DFT results

gaseous Mo(O2CH)3⁻, quintet, anion of: tris(formato)molybdenum
functional: ωB97X-D3(BJ)
Mo Hirshfeld charge: 0.52 e
least positive Hirshfeld charge on one formato ligand: -0.54 e
most positive Hirshfeld charge on one formato ligand: -0.43 e
Hirshfeld spin density on Mo: 3.58
lowest Hirshfeld spin population on one formato ligand: 0.14
highest Hirshfeld spin population on one formato ligand: 0.15

process C₆F₁₂O(g) + e⁻ → CF₃CF₂C(O)C(CF₃)₂⁺(g, rearranged) + F(g) + 2e⁻, parent molecule: perfluoro(2-methyl-3-pentanone)
functional: r²SCAN-D4//ωB97X-D3(BJ)
thermochemical threshold at 0 K: 12.41 eV

a free-standing (100) film of 6 cation layers cut from monoclinic (P21/c) ZrO2, with 2 × (O replaced by NH) on each face per 28 Å² cell
functional: one-shot HSE06 on r²SCAN+rVV10 orbitals and geometries
remark: not checked against measurements; sensitive to the arrangement of H
ionization energy shift with respect to the bare film (referenced to the bulk band edge, average of both faces): -1.62 eV

β-Si₃N₄(0001) surface with OH and NH densities of 6.0 and 6.0 nm⁻², respectively, reaction OH* + AcOH → OAc* + H2O (AcOH = acetic acid), 1.50 nm² cell, gas at 10 Pa
functional: transition-state theory on rev-vdW-DF2//r²SCAN+rVV10
remark: this method missed its lab check on sticking probabilities; the slab has a lower form
log10 of the site-normalised net rate (s⁻¹) at 150 °C, parallel reactions not considered: -12.2
log10 of the site-normalised net rate (s⁻¹) at 250 °C, parallel reactions not considered: -10.0
log10 of the site-normalised net rate (s⁻¹) at 350 °C, parallel reactions not considered: -8.5
log10 of the site-normalised net rate (s⁻¹) at 450 °C, parallel reactions not considered: -7.5

interstitial molecular O₂ in amorphous InGaZnO₄ quenched at 3 K/ps, at a site beside a void where it rests at charge 0 as a triplet O2 molecule, with O bonded to In at 2.58 Å, and O bonded to no metal
functional: HISS
remark: a learned potential made the glass; not checked against measurements, and a related check on crystals missed; one site in one model
defect correlation energy U_eff: 0.27 eV

gas-phase dissociation TiCl2(NEt2) → TiCl2 + NEt2
functional: r²SCAN-D4//ωB97X-D3(BJ)
remark: not checked against measurements
0 K bond dissociation energy: 3.45 eV

mixed H/I-terminated Ge(111), made from the one-H-per-top-Ge-atom surface by replacing 7.2 H per nm² with I, 1.25 nm² cell
functional: HSE06//r²SCAN+rVV10
remark: r2SCAN+rVV10 missed its lab check on level shifts
vacuum potential energy step change from the unmodified surface, relative to the deep-slab potential: 0.80 eV

amorphous In-Ga-Zn-O (In:Ga:Zn = 5:1:6), O atom (bonded to 1 In and 2 Zn; 1.72 Å from the defect) at interstitial H (charge +1; as a hydroxyl; nearest metals In at 2.5 Å, In at 2.7 Å, In at 2.7 Å, Zn at 2.8 Å and Zn at 3.0 Å)
functional: r2SCAN
remark: not checked against measurements; a learned potential made the glass; without the cell's charged background, about 0.2 eV higher per unit of positive charge; with the core hole its sign may differ
O 1s binding energy shift in the initial-state approximation, relative to the O mean in the pristine film: 0.04 eV
O 1s BE shift (initial state only, same atom, defective minus pristine): 0.21 eV

one B atom replacing one Al atom 2.8 Å under the Al-terminated (100) face of RuAl
functional: r²SCAN+rVV10 on rescaled rev-vdW-DF2 geometries
remark: the same calculation in rev-vdW-DF2 missed its lab check on pure metals
energy change on replacing one aluminum atom with boron drawn from gaseous BH₃ less 3/2 H₂, the removed atom going to solid aluminum: 1.50 eV
segregation energy relative to the equivalent site 5.8 Å below the surface (negative if this site is favored): 0.23 eV

pair of neutral Ca and Os atoms in vacuum, lowest electronic state found, head-on collision, by centre-of-mass energy
functional: scalar-relativistic ωB97M-V
remark: not checked against measurements; lacks spin-orbit coupling, which matters here
minimum interatomic separation R_min in a collision at 1 eV: 1.896 angstrom
minimum interatomic separation R_min in a collision at 3 eV: 1.733 angstrom
minimum interatomic separation R_min in a collision at 10 eV: 1.524 angstrom
minimum interatomic separation R_min in a collision at 30 eV: 1.315 angstrom
minimum interatomic separation R_min in a collision at 100 eV: 1.066 angstrom

reaction Ru(Me-amd)2* + O* → Ru(Me-amd)* + CH3NC(CH3)(O)NCH3* on Ru(0001), Me-amd: N,N'-dimethylacetamidinate
functional: r²SCAN+rVV10//rev-vdW-DF2
remark: the same calculation in rev-vdW-DF2 missed its lab check; the saddle is only one stage's, and another may be higher; the barrier may be too low, as DFT didn't follow the whole path; DFT didn't follow the whole path
E_act vs. separately adsorbed reactants: 2.40 eV

the aqueous cleavage of the Si-N bond of SiF3-NHSiH3 (a cluster model of silicon nitride) by HF2⁻ with NH4⁺, 3 further explicit waters, etchant at 1 mol/L, its parts already together, associative path
functional: ωB97M-V/SMD//B3LYP-D4
remark: this method missed its lab check
G(product complex) − G(separated reactants) at 25 °C: -76.7 kJ/mol

amorphous In-Ga-Zn-O (In:Ga:Zn = 4:1:1), In atom (neighbours O at 2.04, 2.05, 2.05 and 2.09 Å; nearest metal Zn at 3.24 Å; 4.51 Å from the defect) at an O vacancy (charge +1; the missing O was bonded to 1 In, 1 Ga and 2 Zn; nearest metals Ga at 1.7 Å, Zn at 2.3 Å, In at 2.4 Å, Zn at 2.5 Å and Zn at 3.3 Å)
functional: HSE06 on r²SCAN geometries
remark: not checked against measurements; a learned potential made the glass; it may ionize in a larger cell; this method's Ga and In couplings were 30 to 70% too small in two measured radicals; the isotropic part lacks core polarization; this form is never the stable one in HSE06
isotropic part of the ¹¹⁵In hyperfine tensor: 46.5 MHz
¹¹⁵In HFCC (smallest-magnitude principal component): 45.1 MHz
principal ¹¹⁵In hyperfine coupling constant of intermediate magnitude: 45.3 MHz
principal ¹¹⁵In hyperfine coupling constant of greatest magnitude: 49.2 MHz

free-standing (101) slab of polar orthorhombic (Pca21) Hf₀.₅Zr₀.₅O₂ with 8 cation layers, polar axis c, Hf and Zr in alternate planes, with 1 × (F⁻ added on the positive face and H⁺ added on the negative face) per 37 Å² cell
functional: r²SCAN+rVV10
remark: not checked against measurements
mean cation q_Bader (cation layer 7 from the +P face): 2.67 e
mean cation q_Bader (cation layer 8 from the +P face): 2.60 e

reaction IrO(chd)* → Ir(chd)* + O* on Ir(111), chd: 1,3-cyclohexadiene
functional: optB88-vdW//rev-vdW-DF2
remark: this method puts whole depositions too far uphill
reaction energy for separately adsorbed reactants and products: -0.22 eV

gas-phase oxygen transfer Rh(acac) + N2O → RhO(acac) + N2, acac: acetylacetonate
functional: transition-state theory with Eckart tunneling on PW6B95-D3(BJ)//ωB97X-D3(BJ)
remark: the same calculation in ωB97M-V missed its lab check on rates; a ground state's spin is unsure
log10 k at 100 °C (high-pressure limit, k in cm³ molecule⁻¹ s⁻¹): -19.4
log10 k at 200 °C (high-pressure limit, k in cm³ molecule⁻¹ s⁻¹): -18.3
log10 k at 300 °C (high-pressure limit, k in cm³ molecule⁻¹ s⁻¹): -17.5
log10 k at 400 °C (high-pressure limit, k in cm³ molecule⁻¹ s⁻¹): -16.9